{"formula": "WGeAs", "sg": "C2/m", "case": "(010) surface, 8.1 Å film", "xc": "PET-MAD-S 1.6 (machine-learned potential)", "surface formation energy [J/m²]": 1.75}
{"formula": "Cu4Pd2Co8NiPt", "sg": "I4/mmm, #139", "xc": "v2-sregTM", "electronic density of states near the Fermi level (within about 0.4 eV) [states/eV per atom]": 0.938, "DOS spin polarization near EF [%]": -66.98, "maximum local spin moment [μ_B]": 1.875}
{"formula": "body-centered cubic Au", "case": "point defect Rh_Au, 1 in 32", "xc": "PET-OMat-S (machine-learned potential)", "substitutional energy [eV]": 0.56}
{"formula": "ZnN6", "sg": "C2, #5", "case": "neutral point defect Vac_N (site 8 of 8), 42-atom cell", "xc": "LDA", "net magnetic moment of the simulation cell (spin only) [μ_B]": 1, "maximum local spin moment [μ_B]": 0.414}